[LAK on r2SCAN geometries] 3C-SiC (F-43m) with Sb on 0.926% of the C sites (4.5×10²⁰ cm⁻³), periodic array of neutral dopants, at the undoped r2SCAN lattice, no spin-orbit coupling (remark: not checked against measurements): shift of the valence band edge on doping (aligned at the host's cores) = 0.175 eV, spectral weight kept by the valence band edge = 50 %, share of the valence band edge on Sb = 19 %, shift of the conduction band edge on doping (aligned at the host's cores) = -0.070 eV, spectral weight kept by the conduction band edge = 98 %, share of the conduction band edge on Sb = 1.8 %